Calculated properties

Within DFT-r2SCAN, Mg3Ta6O11 [P-3m1] is found to have a Raman shift of the strongest line of 270 cm^-1, a percentage contribution of the strongest mode to the total integrated Raman intensity of 52, a Raman efficiency of the strongest peak of 2900 ×10⁻⁹ per cm per sr, a total Raman scattering efficiency S of 5500 ×10⁻⁹ per cm per sr and an average electronic dielectric constant of 6.27.

Pb3(PO4)2 [C2/c] was studied in DFT-r2SCAN, where its √⟨u²⟩ per Cartesian component for Pb at 298 K equals 0.120 Å, its √⟨u²⟩ per Cartesian component for P at 298 K equals 0.102 Å and its √⟨u²⟩ per Cartesian component for O at 298 K equals 0.135 Å.

Within r²SCAN+rVV10, LaSeCl [Pnma] is found to have a phonon cutoff frequency of 261 cm^-1, an ωLO,max at Γ of 261 cm^-1, a mean vibrational frequency of 142 cm^-1, a Debye temperature θD from the average phonon frequency of 273 K, a widest gap in the phonon density of states of 0 cm^-1 and a phonon zero-point energy EZP of 26.5 meV per atom.

Within DFT-r2SCAN, Cu6ZnGa [P-6m2] is found to have a superconducting critical temperature Tc at μ* = 0.10 of 0.00 K and a superconducting critical temperature Tc at μ* = 0.16 of 0.00 K.